DFT results

We ran r2SCAN meta-GGA on a neutral Co(Ir) center in intermetallic IrCo2Ni2Al5 [P4mm] (calculated in a cell of 40 atoms) and found that its density of states within about 0.4 eV of the Fermi energy is 0.342 states/eV per atom, its spin polarisation in the vicinity of the Fermi level is 20.12 %, its total magnetization of the cell is 6.123 μB and its highest spin magnetic moment among all atomic sites is 0.825 μB.